Calculated properties

LAK on r²SCAN geometries gives an In atom (bonded to 6 O at 2.07 to 2.42 Å) in InGaZnO4 (amorphous) (defect-free, quenched sample 1) (remark: such values missed their lab check, which had only other elements; a learned potential made the glass) a ¹¹⁵In nuclear quadrupole coupling constant (C_Q) of 118 MHz.